Computed values

Calculations on Sb<sub>Se</sub> (site 4 of 7) in Ga1 In7 Se7 Te1 (P3m1, trigonal) (1 in 28) with PBE+D3(BJ) (remark: doubtful: the moment doesn't fit the electron count, so bands are partly filled on this k-mesh) yield a net spin magnetization integrated over the cell of 0.870 μB and a maximum local spin moment of 0.102 μB.